Simulation summary

PET-MAD-S 1.6 (machine-learned potential) predicts that the (001) surface of Ru2GeSi (P21) (4.8 Å film) has a surface energy per unit area of 2.27 J m-2.